At the r²SCAN level, La3PtCu [#12] shows a density of states at the Fermi level with spin-orbit coupling of 0.87 per eV per atom and an E_coh (SOC) of 4.66 eV atom⁻¹.
According to r2SCAN+rVV10, Tl4PoSe5 [#87] has a density of states at the Fermi level with spin-orbit coupling of 0.49 per eV per atom.
At the r²SCAN level, Mg4RhPt3 [#123] shows a density of states at the Fermi level with spin-orbit coupling of 0.28 per eV per atom and an E_coh (SOC) of 4.21 eV atom⁻¹.
According to r²SCAN, HfNbSn [#139] has a density of states at the Fermi level with spin-orbit coupling of 0.42 per eV per atom.
According to r²SCAN, V2FeCoIr2Al2 [#115] has a density of states at the Fermi level with spin-orbit coupling of 0.53 per eV per atom and an E_coh (SOC) of 5.42 eV atom⁻¹.
According to r²SCAN, Hf3ZnO [#63] has a density of states at the Fermi level with spin-orbit coupling of 0.52 per eV per atom and an E_coh (SOC) of 5.70 eV atom⁻¹.
At the r²SCAN level, EuCrOsO6 [#163] shows a density of states at the Fermi level with spin-orbit coupling of 0.57 per eV per atom.
According to r²SCAN, Y2CrPt9 [P4/mmm] has a density of states at the Fermi level with spin-orbit coupling of 0.90 per eV per atom and an E_coh (SOC) of 5.58 eV atom⁻¹.
According to r²SCAN, Ta2Pd6Pt [C2/m] has a density of states at the Fermi level with spin-orbit coupling of 0.49 per eV per atom.
At the r²SCAN level, Y6Co2Te [#71] shows a density of states at the Fermi level with spin-orbit coupling of 0.56 per eV per atom.
According to r²SCAN, Ta2Nb3C4 [#12] has a density of states at the Fermi level with spin-orbit coupling of 0.27 per eV per atom and an E_coh (SOC) of 7.84 eV atom⁻¹.
According to r²SCAN, Pt5Te4 [#14] has a density of states at the Fermi level with spin-orbit coupling of 0.31 per eV per atom.
At the r²SCAN level, SrIrPdGa2 [#129] shows a density of states at the Fermi level with spin-orbit coupling of 0.40 per eV per atom.
At the r²SCAN level, Ta2Co21B6 [#225] shows a density of states at the Fermi level with spin-orbit coupling of 0.72 per eV per atom and an E_coh (SOC) of 5.36 eV atom⁻¹.
According to r²SCAN, Hf2NbGa [#123] has a density of states at the Fermi level with spin-orbit coupling of 0.92 per eV per atom.
According to r²SCAN, CoPt5 [#12] has a density of states at the Fermi level with spin-orbit coupling of 0.98 per eV per atom and an E_coh (SOC) of 5.12 eV atom⁻¹.
At the r²SCAN level, LaZr2Sn [#63] shows a density of states at the Fermi level with spin-orbit coupling of 0.80 per eV per atom.
At the r²SCAN level, HfTiMnFe [#99] shows a density of states at the Fermi level with spin-orbit coupling of 0.94 per eV per atom and an E_coh (SOC) of 4.73 eV atom⁻¹.
According to r²SCAN, Nb5Pt4Zn [#123] has a density of states at the Fermi level with spin-orbit coupling of 0.53 per eV per atom and an E_coh (SOC) of 5.96 eV atom⁻¹.
According to r²SCAN, CuAmOS [#129] has a density of states at the Fermi level with spin-orbit coupling of 0.63 per eV per atom.
At the r²SCAN level, Ca3PtSi3 [#12] shows a density of states at the Fermi level with spin-orbit coupling of 0.28 per eV per atom and an E_coh (SOC) of 4.40 eV atom⁻¹.
According to r²SCAN, Yb3Co4Ge13 [#223] has a density of states at the Fermi level with spin-orbit coupling of 0.89 per eV per atom.
At the r²SCAN level, AgAu5Bi [#123] shows a density of states at the Fermi level with spin-orbit coupling of 0.43 per eV per atom.
According to r²SCAN, Sr2IrPtSn4 [#38] has a density of states at the Fermi level with spin-orbit coupling of 0.37 per eV per atom.